Simulation summary

[PET-OMat-S (machine-learned potential)] Fe2CoPt5 (P4/mmm): modulus of rigidity (Hill average) = 90.63 GPa, aggregate Young's modulus Y (VRH) = 231.7 GPa, elastic tensor component C11 = 336.5 GPa, elastic tensor component C12 = 66.18 GPa, elastic tensor component C13 = 128.5 GPa, elastic tensor component C33 = 248.2 GPa
[MACE-MPA-0 (machine-learned potential)] LaScO3 (lanthanum scandium oxide) (P2_1/m): modulus of rigidity (Hill average) = 43.85 GPa, aggregate Young's modulus Y (VRH) = 114.2 GPa, Poisson's ratio (Voigt–Reuss–Hill average) = 0.302, longitudinal sound speed in the polycrystalline material = 5.712 km/s, polycrystalline transverse sound velocity = 3.044 km/s, Debye temperature from elastic constants = 399.6 K
[PET-OMat-S (machine-learned potential)] Si2TiZr (Pmmm): modulus of rigidity (Hill average) = 34.14 GPa, aggregate Young's modulus Y (VRH) = 93.16 GPa, Poisson's ratio (Voigt–Reuss–Hill average) = 0.365, longitudinal sound speed in the polycrystalline material = 5.707 km/s, polycrystalline transverse sound velocity = 2.635 km/s, Debye temperature from elastic constants = 347.2 K
[MACE-MPA-0 (machine-learned potential)] Hf2O6PbSr (Pmm2): modulus of rigidity (Hill average) = 69.60 GPa, aggregate Young's modulus Y (VRH) = 180.6 GPa, Poisson's ratio (Voigt–Reuss–Hill average) = 0.297, longitudinal sound speed in the polycrystalline material = 5.297 km/s, polycrystalline transverse sound velocity = 2.844 km/s, Debye temperature from elastic constants = 388.4 K
[SevenNet-0 (machine-learned potential)] FePt3 (Pm-3m), on the lattice of Ni3Fe: modulus of rigidity (Hill average) = 45.51 GPa, aggregate Young's modulus Y (VRH) = 135.2 GPa, elastic tensor component C11 = 1625 GPa, elastic tensor component C12 = 1459 GPa, elastic tensor component C44 = 29.69 GPa, Poisson's ratio (Voigt–Reuss–Hill average) = 0.485
[SevenNet-0 (machine-learned potential)] HfN2V (P4/mmm): modulus of rigidity (Hill average) = 57.29 GPa, aggregate Young's modulus Y (VRH) = 161.1 GPa, elastic tensor component C11 = 346.6 GPa, elastic tensor component C12 = 282.4 GPa, elastic tensor component C13 = 177.0 GPa, elastic tensor component C33 = 645.4 GPa
[SevenNet-0 (machine-learned potential)] CrN4Zr3 (Pm-3m): modulus of rigidity (Hill average) = 113.6 GPa, aggregate Young's modulus Y (VRH) = 300.6 GPa, elastic tensor component C11 = 527.9 GPa, elastic tensor component C12 = 160.1 GPa, elastic tensor component C44 = 81.43 GPa
[PET-OMat-S (machine-learned potential)] As2In5Sb3 (R3m): modulus of rigidity (Hill average) = 18.53 GPa, aggregate Young's modulus Y (VRH) = 48.13 GPa, elastic tensor component C11 = 68.82 GPa, elastic tensor component C12 = 28.47 GPa, elastic tensor component C13 = 21.40 GPa, elastic tensor component C33 = 78.51 GPa